First-principles data

Within r2SCAN+rVV10, a surface Hf atom (bonded to 6 O, and to O of the adsorbate; 1.9 Å below the adsorbate-free surface's top heavy atom; one of 2 alike) beside the adsorbed product of the step Fe(CO)5 → Fe(CO)4* + CO on monoclinic HfO<sub>2</sub>(-111) hydroxylated to 2.3 bridged and 2.3 terminal OH groups/nm² (surface coverage 0.76 nm⁻²) (remark: the product may have lower forms) is found to have a shortest Hf-O bond distance of 2.01 angstrom, a Hf-O bond length (max) of 2.24 angstrom and a Hf–O bond length to the adsorbate of 2.45 angstrom.